First-principles data

At the r2SCAN with HSE06 band edges level, N vacancy in Ca4(CN2)N2 (Pnma) (site 4c at 0.5 0.25 0.62) (remark: further charges may be stable) shows an unpaired electron number in the q = +2 state of 1 and an unpaired electron number in the q = +1 state of 0.00. At the r2SCAN with HSE06 band edges level, an aluminum-on-tin substitution (Al(Sn)) in ilmenite-type magnesium metastannate (remark: further charges may be stable) shows an unpaired electron number in the q = +1 state of 2, an unpaired electron number in the q = 0 state of 1 and an unpaired electron number in the q = -1 state of 0.00. According to r2SCAN with HSE06 band edges, a nitrogen-on-selenium substitution (N(Se)) in Cu₃Ga₃SiSe₈ (P-4, #81) (Wyck. 4h, x/a = 0.25, y/b = 0.25, z/c = 0.39) (remark: further charges may be stable) has an unpaired electron number in the q = 0 state of 1 and an unpaired electron number in the q = -1 state of 0.00. At the r2SCAN+rVV10 with HSE06 band edges level, interstitial gold (Auᵢ) in Au(SeO₃)Cl (P-1, #2) (remark: further charges may be stable) shows an unpaired electron number in the q = +2 state of 1, an unpaired electron number in the q = +1 state of 0.00 and an unpaired electron number in the q = 0 state of 1. At the r2SCAN+rVV10 with HSE06 band edges level, a magnesium-on-aluminum substitution (Mg(Al)) in Ba₃Al₃As₅ (R-3c, #167) (atomic position 18e: 0.27, 0, 0.25) shows an unpaired electron number in the q = 0 state of 1 and an unpaired electron number in the q = -1 state of 0.00. At the r2SCAN+rVV10 with HSE06 band edges level, a tellurium-on-aluminum antisite defect (Te(Al)) in defect chalcopyrite CdAl₂Te₄ (I-4, #82) (2b position, fractional coordinates 0, 0, 0.5) shows an unpaired electron number in the q = +1 state of 0.00, an unpaired electron number in the q = 0 state of 1, an unpaired electron number in the q = -1 state of 0.00, an unpaired electron number in the q = -2 state of 1 and an unpaired electron number in the q = -3 state of 0.00. According to r2SCAN+rVV10 with HSE06 band edges, a mercury-on-sodium antisite defect (Hg(Na)) in Na₄HgP₂ (R-3m, #166) (direct coordinates 0 0 0.4, Wyckoff symbol 6c) has an unpaired electron number in the q = +1 state of 0.00, an unpaired electron number in the q = 0 state of 1 and an unpaired electron number in the q = -1 state of 0.00. According to r2SCAN+rVV10 with HSE06 band edges, K on Mg's site in K2Mg2AsP (P4mm) (remark: further charges may be stable) has an unpaired electron number in the q = 0 state of 1 and an unpaired electron number in the q = -1 state of 0.00.